DFT results

r²SCAN+D3(BJ) predicts that 1T-ZrTe2 (space group P-3m1) has a cell parameter a of 3.983 angstrom, a lattice parameter c of 6.706 angstrom, a density ρ of 6.243 g cm⁻³, a mean nearest-neighbour distance of 2.902 angstrom, a minimum distance from Te to its nearest neighbors of 2.902 angstrom and a longest Te bond length in the first coordination shell of 2.902 angstrom. Experimentally, it has a = 3.95, c = 6.63 Å (octahedral, metal-rich sample) and a density of 6.38 g/cm³. EAM (force field) predicts that Ni5Cu2 (space group Immm, #71) has a shear modulus (VRH average) of 81.14 GPa, a VRH-averaged elastic modulus E of 209.3 GPa, a Poisson's ratio (Voigt–Reuss–Hill average) of 0.290, a longitudinal acoustic velocity (polycrystalline average) of 5.534 km/s, a transverse sound velocity v_t of the polycrystalline aggregate of 3.011 km/s and a Debye temperature (elastic) of 447.7 K. PET-OMat-S (machine-learned potential) predicts that Mo2WRu4Co (space group C2/m, #12) has a compression modulus of 271 GPa. HSE06 gives Rb2Cu2STe (space group Amm2, #38) (+3% uniaxial strain along [010]) a longest Te bond length in the first coordination shell of 2.454 angstrom. HSE06 predicts that CsIBr6 (space group C2/m, #12) (remark: doubtful: it relaxed to a cell whose proportions differ from the given one's by over 8%) has a theoretical band gap E_g of 2.38 eV. SOGGA gives In5N2As2Sb (space group R3m, #160) an atomic volume of 23.4 A^3/atom. PET-OMat-S (machine-learned potential) predicts that RhSnTe (space group P21/c) has a formation energy per atom of -0.48 eV/atom. r²SCAN gives Pd6Cu2B (space group Fm-3m) (+2% biaxial strain in the (001) plane) an electronic DOS in a window of about ±0.2 eV centered on the Fermi energy of 0.471 states/eV per atom and a direction-averaged in-plane stress σ_ip (positive for tension) of 2.161 GPa. r²SCAN gives Nb8Al (space group I4/mmm) (on the lattice of Nb8In) a C33 of 202.0 GPa, a C44 of 29.14 GPa and a Poisson's ratio (Voigt–Reuss–Hill average) of 0.436. HSE06 gives Cd3SnTe4 (space group Pm-3m, #221) (+2.25% shear strain between [110] and [001]) an electronic DOS in a window of about ±0.2 eV centered on the Fermi energy of 0.149 states/eV per atom. optB86b-vdW predicts that Zr2C3 (space group Cmcm, #63) has an electronic DOS in a window of about ±0.2 eV centered on the Fermi energy of 0.178 states/eV per atom. LAK gives η-Cu2In (space group P63/mmc, #194) (remark: doubtful: it includes the strain energy of another functional's geometry) a formation energy per atom of 0.10 eV/atom. When it is measured, the formation enthalpy is -24 kJ/mol (η). PBEsol predicts that VPtAl (space group P63/mmc, #194) has a magnetization M of 0.06 Bohr magnetons per atom. r²SCAN predicts that Mg4La2AuAg (space group Pm) has an electronic DOS in a window of about ±0.4 eV centered on the Fermi energy of 0.599 states/eV per atom and a total energy with respect to the Amm2 configuration with 67% unlike-atom pairs of -0.926 meV atom⁻¹. r²SCAN predicts that WPt6Zn (space group P4/mmm, #123) has an electronic DOS in a window of about ±0.2 eV centered on the Fermi energy of 0.481 states/eV per atom. r²SCAN predicts that Mn3Pt2Fe3 (space group R-3m, #166) (remark: not the ground state) has a formation energy per atom of -0.23 eV/atom. HSE06 predicts that Cu9In2Ge (space group P4/mmm, #123) (+1% biaxial strain in the (110) plane) has an electronic DOS in a window of about ±0.4 eV centered on the Fermi energy of 0.260 states/eV per atom, a strain-induced change in total energy of 1.842 meV atom⁻¹ and a direction-averaged in-plane stress σ_ip (positive for tension) of 1.959 GPa. MACE-MPA-0 (machine-learned potential) gives Zn3SnCd6S2Te8 (space group P1, #1) a formation energy per atom of -0.46 eV/atom. PET-OMat-S (machine-learned potential) gives Na2AuBi (space group Cmcm, #63) a compression modulus of 24 GPa. r²SCAN0 predicts that Cs2BaIrO4 (space group I-4m2, #119) (remark: not the ground state) has a theoretical band gap E_g of 3.51 eV. PBEsol predicts that Fe2CoNi (space group P-6m2, #187) has an atomic volume of 10.7 A^3/atom. mBEEF gives Ca2ZnSi (space group Fm-3m, #225) an atomic volume of 24.2 A^3/atom. HSE06 predicts that Cs2SiF6 (cesium fluorosilicate) (space group Fm-3m, #225) (-1% biaxial strain in the (111) plane) has a theoretical minimum direct band gap of 9.146 eV, a strain-induced change in total energy of 0.314 meV atom⁻¹ and a direction-averaged in-plane stress σ_ip (positive for tension) of -0.262 GPa. r²SCAN gives CaMnRuSi2 (space group I-4m2, #119) (spins 120° spiral) (remark: doubtful) an E − E(FM start) of 149.4 meV per Mn atom.